Calculated properties

When the reaction Ga-O + HF → Ga-F + H-O of one molecule with one Ga-O bond in Ga₂O₃ with an amorphous structure (for one 1.84 Å Ga–O linkage taken as typical, its attacked Ga starting with 5 bonds to O and its outgoing O with 3 to Ga at 99° and 129° to the linkage, once the molecule has reacted) is calculated with r²SCAN+rVV10 (remark: a learned potential made the glass; other bonds change too; the attacked bond doesn't fully break), the net atomic charge on the attacked Ga (Bader) is 2.00 e, the atoms-in-molecules (AIM) net charge of the leaving oxygen is -1.28 e, the q_Bader(F of the molecule) is -0.77 e and the net Bader charge on the transferring H is 0.62 e.